Calculated properties

Crystal  System  Theory  Remark  Initial-state chemical shift of the lanthanum 3d binding energy for one atom 3.0 Å from the centre of the defect, referenced to the perfect lattice [eV]  Initial-state La 3d ΔBE referenced to the defect-free host (1 atom, distance to defect center 3.1 Å, algebraic minimum over 2 nonequivalent sites at that distance) [eV]  Initial-state La 3d core-level binding energy shift relative to the pristine crystal for an atom 3.1 Å from the defect center (higher value of 2 inequivalent site types at that distance) [eV]  Initial-state chemical shift of the lanthanum 3d binding energy for one atom 3.2 Å from the centre of the defect, referenced to the perfect lattice [eV]  Initial-state chemical shift of the lanthanum 3d binding energy for one atom 4.2 Å from the centre of the defect, referenced to the perfect lattice [eV]  Initial-state La 3d ΔBE referenced to the defect-free host (1 atom, distance to defect center 4.3 Å, algebraic minimum over 2 nonequivalent sites at that distance) [eV]
hexagonal lanthanum(III) oxide  vacancy on the O sublattice adjacent to substitutional Y on the La site, charge state -2, at the O site with 6 La neighbors at 2.73 Å  r2SCAN meta-GGA  such values missed their lab check, which had only other elements  -0.31  -0.48  -0.28  -0.33  -0.30  -0.39